Calculated properties

Within PBE, WMoS3Se (P3m1) is found to have a calculated energy band gap of 0.76 eV.